## a-InGaZnO₄ (6.9 OH/nm²), band of the Ga-F stretch of F bonded to Ga and W (mixed with the Zn-O stretch of OH bonded to two Zn; one mode per cell) at the reacting site after the step O-H* + WF6 → O-WF5* + HF, in-plane cell area of 1.2 nm²
r²SCAN+rVV10 results
remark: not checked against measurements; one small patch, and a learned potential made the glass; the product may have lower forms; less sure, as it couples to atoms that were held
IR intensity per cell from the dynamic dipole normal to the surface: 5.4 km/mol

## Mn at the coincidence interface of Mo(110) with TiN(001), most stable site, one solute atom per 0.84 nm², matched at 12:10 surface cells, rotated by 26.2°, TiN strained by -1.9% and -4.1%
r²SCAN results
remark: an idealized interface, with no sites tried inside the TiN
nearest N neighbor distance of the Mn solute: 2.06 Å
nearest Mo neighbor distance of the Mn solute: 2.64 Å
nearest Ti neighbor distance of the Mn solute: 2.77 Å
q_Bader of the Mn solute: 0.24 e
on-site moment of the Mn solute by Hirshfeld population analysis: 3.39 μB
Voronoi volume V_V of solute Mn: 16.7 Å^3

## hydroxylated monoclinic ZrO2(001), with 7.5 bridging OH per nm², surface O atom (bonded to 2 Zr, and to Hf of the adsorbate; 0.3 Å below the adsorbate-free surface's top heavy atom) beside the adsorbed product of the step O-Hf(NEtMe)3* + H2O → O-Hf(NEtMe)2(OH)* + HNEtMe (earlier: Hf(NEtMe)4 binds at O-H and loses NEtMe as HNEtMe), coverage 0.93 per nm²
r²SCAN+rVV10 results
remark: the product may have lower forms
shortest O–Zr bond: 2.03 Å
largest bond length d(O–Zr): 2.11 Å
substrate–adsorbate bond distance d(O–Hf): 2.21 Å

## O interstitial near the o-Hf₀.₅Zr₀.₅O₂(100)/a-SiO₂ interface, 3.0 Å into the orthorhombic Hf0.5Zr0.5O2 from interface 2, bonded to 1 Hf + 2 Zr at charge +1, bonded to 1 Hf + 2 Zr at charge -2
HSE results
remark: one site in one model; the defect moves or rebonds away from this site
net spin magnetic moment in charge state 0: 0.00 μB
d_min of the O atom (bond to Zr, q = 0): 2.028 Å
intrinsic atomic orbital charge, O atom, q = 0: -0.79 e

## Al₂O₃/In-terminated InP(001), O atom (bonded to 1 P at 1.70 Å and 2 Al at 1.93 to 1.94 Å; bonded to the added P; 0.9 Å into the amorphous Al2O3 from the interface) at P on In's site (charge 0; 0.4 Å into the InP from the interface) in a stack
HSE06 ΔSCF results
remark: atoms' shifts narrowly missed their lab check; one small model of the interface; this charge may be bound only by the small cell
O 1s chemical shift relative to the same atom in the absence of the defect: 1.26 eV

## the reaction TiI4(g) + 4 SiH3Cl(g) → TiSi2(s) + 2 SiCl2(g) + 6 H2(g) + 2 I2(g)
optB88-vdW//rev-vdW-DF2 results
remark: this method missed its lab check, putting depositions too far uphill
electronic energy of reaction: 5.61 eV
free energy change of the reaction at 200 °C, 1 bar of each gas: 2.60 eV
free energy change of the reaction at 300 °C, 1 bar of each gas: 2.04 eV
free energy change of the reaction at 400 °C, 1 bar of each gas: 1.48 eV

## V_O with added H near the a-La₂O₃/a-HfO₂ interface, d_int = 0.5 Å (in a-HfO₂, from interface #1)
r²SCAN results
remark: one site in one model; not checked against measurements
H binding energy at fixed charge state q = +1 (free-atom reference, positive = bound): 3.68 eV
H binding energy at fixed charge state q = 0 (free-atom reference, positive = bound): 3.07 eV
H binding energy at fixed charge state q = -1 (free-atom reference, positive = bound): 3.12 eV
energy gain on capture of a free H atom (positive if bound), Fermi level at the a-La₂O₃ conduction band minimum: 3.12 eV

## HfZrO4 (Pc), Ag on Hf's site, polar orthorhombic phase, Hf and Zr in alternate (001) planes, charge -2, spin 1/2, about C1 symmetry, nucleus: Zr with 7 O at 2.05 to 2.24 Å, 3.44 Å from the atom with the most spin
DD-PBE0 on HSE06 geometries results
∫(ρ↑ − ρ↓) dV over the atom's Voronoi cell: -0.002 electrons

## cubic barium metastannate(110) (Pm3̄m), cubic perovskite structure, 17.5 Å slab, relaxed in the 1×1 cell, a cut that shares one atomic plane's atoms between the two sides, with O outermost on both sides, for the Ba atom 0.97 Å below the outermost atom
r²SCAN results
remark: may depend on the slab's thickness
out-of-plane displacement Δz from the bulk site (positive outward): 0.21 Å
lateral atomic relaxation from the bulk-truncated position: 0.14 Å
partial charge from Bader analysis: 1.59 e
minimum Ba-O distance: 2.603 Å

## the aqueous oxidation of the Si-Si bond of SiH2-Si on an edge of a ten-atom cage cut from silicon and capped with H, as on a (100) face (a cluster model of silicon) by H2O2 with HCl, 3 further explicit waters, etchant at 1 mol/L, its parts already together, one-step oxidation
ωB97M-V/SMD//B3LYP-D4 results
remark: this method missed its lab check
reactant-complex free energy at 25 °C, referenced to the free reactants: 27.5 kJ/mol
transition-state Gibbs free energy relative to separated reactants, formation of 2 Si-O bonds with Si-Si and O-O cleavage and 2 H transfers at 25 °C: 130.4 kJ/mol
relative Gibbs energy of the post-reaction complex (25 °C, separated reactants as zero): -448.3 kJ/mol

## conversion of aqueous [Bi(C₂H₃O₂)(H₂O)₆]²⁺ to [Bi(C₂H₃O₂)₂(H₂O)₅]⁺ by uptake of C₂H₃O₂⁻ and loss of H₂O, ligand, in any protonation state: acetate
PBE0-D3(BJ)/SMD//B3LYP-D4 with no outer waters results
remark: the same calculation in ωB97M-V/SMD missed its lab check; the method's mean absolute error on like measurements is 10.0 log units
log stability constant (log₁₀ K) at 25 °C: 8.2

## gallium mononitride, tantalum interstitial defect (Taᵢ), net charge +3 e
r²SCAN + T-matrix results
remark: not checked against measurements; the defect's scattering is probably a little low; a charged defect's resonance can depend on the cell's size
lowest resonant phonon-scattering frequency, sharp or broad, from the scattering phase shifts: 1.4 THz